Calculated properties

Crystal  Theory  Remark  Result
rhenium on a CdZnTe$_{2}$(110) substrate  r2SCAN meta-GGA  -  interface energy 1.79 J/m²
film of SrBi$_{2}$O$_{4}$(100) on titanium dioxide (101) [I4$_{1}$/amd]  r2SCAN+rVV10  -  work of separation 0.57 J/m²; shortest distance across 1.87 Å; interface dipole -2.23 eV
film of aluminum antimonide (111)B on magnesium titanate (0001)  r2SCAN+rVV10  -  work of separation 1.50 J/m²; shortest distance across 1.81 Å; interface dipole 2.42 eV
film of platinum(111) on tin sesquisulfide (001)  r2SCAN+rVV10  this method failed a lab check: work of separation  work of separation 1.35 J/m²
P63/mcm Zr5Si3(10-10) on Fm-3m MgSe(100)  r2SCAN+rVV10  -  shortest distance across 2.87 Å; interface dipole 0.61 eV
Zr$_{3}$Fe/zirconia interface  r2SCAN meta-GGA  a learned potential made the glass  work function of the parted electrode 3.513 eV; unrelaxed work of separation 3.796 J/m²
Cmcm TaB(010) on P63/mmc InGaO3(10-10)  r2SCAN+rVV10  -  shortest distance across 2.24 Å; interface dipole 0.28 eV
film of copper aluminum ditelluride (001) on palladium diselenide (001)  r2SCAN+rVV10  -  work of separation 0.27 J/m²; shortest distance across 3.29 Å; interface dipole 0.08 eV
film of scandium monosilicide (010) on niobium iron antimonide (110)  r2SCAN+rVV10  this method failed a lab check: work of separation  work of separation 2.41 J/m²
Fd-3m LaPt2(111) on C2/m MgV2O6(001)  r2SCAN+rVV10  -  shortest distance across 2.27 Å; interface dipole -1.15 eV
Fm-3m Ir2P(111) on Fm-3m SrTe(100)  r2SCAN+rVV10 with HSE06 band edges  this method failed a lab check: a barrier's change between two metals on one substrate  electron barrier 0.95 eV; hole barrier 1.24 eV
film of niobium monoboride (010) on zirconium ditelluride (0001)  r2SCAN+rVV10  -  work of separation 2.01 J/m²; shortest distance across 2.82 Å; contact potential -1.22 eV
P42/mnm IrO2(100) on R-3m CsICl2(10-11)  r2SCAN+rVV10  -  shortest distance across 2.31 Å; interface dipole -0.13 eV
Fd-3m La2Zr2O7(110) on Fm-3m Pt(110)  r2SCAN+rVV10  an idealized interface; this method failed its lab check  inverse interface capacitance with frozen ions 3.5 m²/F; added equivalent oxide thickness with frozen ions 1.2 Å
Ge$_{0.46875}$Si$_{0.53125}$/Ge$_{0.625}$Si$_{0.375}$ interface, pseudomorphic on Si(001)  HSE06 + spin-orbit coupling  -  electron barrier from the first layer into the second 0.062 eV; hole barrier from the first layer into the second -0.169 eV; calculated first layer's gap 0.799 eV; calculated second layer's gap 0.693 eV
TiSi on AlSb(110)  r2SCAN with HSE06 band edges  this method failed a lab check: a barrier's change between two contacts on one III–V crystal; this method failed a lab check: a barrier's change between two nitrides or other such compounds on Si or Ge  electron barrier 0.86 eV; hole barrier 0.71 eV
crystalline technetium/hafnium oxide interface, interfacial oxygen 7 nm⁻²  r2SCAN with HSE06 band edges  a learned potential made the glass; doubtful  hole barrier 2.975 eV
Cu$_{3}$Au(111)/TaN-terminated ditantalum nitride (−12−11) (ε-Fe2N type) stack  r2SCAN+rVV10  -  work of separation 3.14 J/m²; work of adhesion (at most twice the metal's surface energy) 3.14 J/m²; contact angle 22 degrees; spacing 2.14 Å
P63/mmc MoTe2(0001) on Fd-3m ZnAl2S4(111)  r2SCAN+rVV10  -  work of separation 0.65 J/m²; shortest distance across 2.87 Å; interface dipole -0.79 eV
Ir(111) on CaMoO4(112) (scheelite structure)  r2SCAN+rVV10  -  spacing 1.89 Å
film of indium arsenide (110) on potassium selenide (110)  r2SCAN+rVV10  -  work of separation 0.56 J/m²; shortest distance across 2.68 Å; interface dipole 1.95 eV
Cr$_{3}$Ge on a Cd$_{2}$SeTe(001) substrate  r2SCAN meta-GGA  -  interface energy 1.21 J/m²
2D heterostructure MoSSe/tin disulfide  r2SCAN+rVV10  -  binding energy 14.86 meV/Å²; spacing 3.492 Å; interface dipole -0.023 eV
copper(001)/silicon carbide (10−10) (4H structure) stack  r2SCAN+rVV10  -  spacing 1.55 Å